Simulation summary

Crystal	System	Method	Remark	Result
bare Ru(0001)	reaction C5H7O2* + NH3 → Hacac + NH2* at a full inhibitor layer of acetylacetone (enol) (bound by Hacac → C5H7O2* + ½ H2; 2.5 per nm²), 1.57 nm² cell	r2SCAN+rVV10	this method missed its lab check on layers' densities and losses	E(adsorbed products) − E(separated reactants) -0.07 eV; overall reaction energy, separated reactants to separated products 1.22 eV; reaction energy including product desorption, relative to the separated reactants, with the surface annealed 1.10 eV; energy cost of desorbing the volatile by-product 1.28 eV
amorphous SiO2 surface bearing 4.1 OH groups per nm²	reaction Ru(tmm)(CO)3 → Ru(tmm)(CO)2* + CO (Ru(tmm)(CO)3 = tricarbonyl(trimethylenemethane)ruthenium) at a full inhibitor layer of 2,2,6,6-tetramethyl-3,5-heptanedione (enol) (bound by Hthd + OH* → C11H19O2* + H2O; 1.4 per nm²), 1.45 nm² of surface per supercell	HSE06-D3(BJ)//r2SCAN+rVV10	not checked against measurements; one patch of a glass that a learned potential made; the reference layer relaxed to a lower form; the separated products may be too high; the slab has a lower form	overall reaction energy, separated reactants to separated products 1.48 eV